Simulation summary

Within WC, Nb₂FePtSn₂ in I4̄2d is found to have a volume of 18.6 Å³/atom.